Calculated properties

D03 Cu3Sn / LDA / density of electronic states g(E) within roughly 0.2 eV on either side of the Fermi level 0.213 states/eV per atom / average Fermi velocity 12.35 10⁵ m/s